gas-phase reaction Bi(CF3)3 → Bi(CF3)2 + CF3
functional: PBE0-D3(BJ)
Bi-C bond length to the leaving ligand in the reactant: 2.316 Å
Wiberg-Mayer bond order to the leaving group (total): 0.83
relaxed force constant (1/compliance constant) of the scissile bond: 164 N/m
sum of Bader atomic charges over the leaving ligand in the reactant: -0.36 e
electronic dissociation energy to frozen fragments: 215 kJ mol⁻¹

the gas-phase reaction BiEt3 → BiEt2 + Et
functional: PBE0-D3(BJ)
Bi-C bond length to the leaving ligand in the reactant: 2.270 Å
Wiberg-Mayer bond order to the leaving group (total): 0.93
relaxed force constant (1/compliance constant) of the scissile bond: 170 N/m
sum of Bader atomic charges over the leaving ligand in the reactant: -0.29 e
electronic dissociation energy to frozen fragments: 247 kJ mol⁻¹

gas-phase reaction BiMe → Bi + Me
functional: PBE0-D3(BJ)
Bi-C bond length to the leaving ligand in the reactant: 2.258 Å
Wiberg-Mayer bond order to the leaving group (total): 0.99
relaxed force constant (1/compliance constant) of the scissile bond: 176 N/m
sum of Bader atomic charges over the leaving ligand in the reactant: -0.30 e
electronic dissociation energy to frozen fragments: 223 kJ mol⁻¹

gas-phase reaction BiMe2Et → BiMe2 + Et
functional: PBE0-D3(BJ)
Bi-C bond length to the leaving ligand in the reactant: 2.262 Å
Wiberg-Mayer bond order to the leaving group (total): 0.93
relaxed force constant (1/compliance constant) of the scissile bond: 174 N/m
sum of Bader atomic charges over the leaving ligand in the reactant: -0.29 e
electronic dissociation energy to frozen fragments: 242 kJ mol⁻¹